Calculated properties

Crystal & Space group & Case & Method & Remark & Calculated band gap [eV] & experiment \\
\hline
Fe3Ni5 & P2/m, no. 10 & - & HISS & doubtful: it relaxed to a cell whose proportions differ from the given one's by over 8% & 0.00 & - \\
YRu2SiP & I4mm, no. 107 & at the lattice parameters of YFe2SiP & HSE06 & - & 0.00 & - \\
GaAl3PAs3 & Cm & -1% biaxial strain in the (010) plane & r2SCAN0 & - & 2.86 & - \\
BaIrRhB2 & F222, no. 22 & - & HSEsol & - & 0.00 & - \\
Cu2InScO4 & P2/m, no. 10 & - & GGA-PBEsol & - & 1.37 & - \\
SrZrSi2O7 & C2 & - & rev-vdW-DF2 & - & 4.68 & - \\
LiBr & P42/mnm & - & optB88-vdW & - & 4.83 & LiBr (NaCl structure, Fm-3m): band gap 7.6 eV \\
Heusler MnNi2Sb & Fm-3m & - & MS2 & - & 0.00 & - \\
YScCu4 & C2/m, no. 12 & - & HSE06 & - & 0.00 & - \\
Y2Sc2CSb2 & I4/mmm, no. 139 & - & HSE06 & - & 0.00 & - \\
K3Ag3P2 & R-3m & - & HSE06 & - & 1.80 & - \\
SnPb3O4 & I4mm, no. 107 & - & DD-RSH-CAM & - & 2.33 & - \\
K3LuBr6 & C2/m, no. 12 & at the lattice parameters of K3LaBr6 & r²SCAN & doubtful: two programs disagree under PBEsol & 4.82 & - \\
BaMnCoP2 & I-4m2, no. 119 & - & r²SCAN & - & 0.00 & - \\
LuNa2GaS4 & I-4 & on the lattice of LuAg2GaS4 & DD-RSH-CAM & - & 5.24 & - \\
TiHfN2 & R-3m & - & SCAN+rVV10 & - & 0.00 & - \\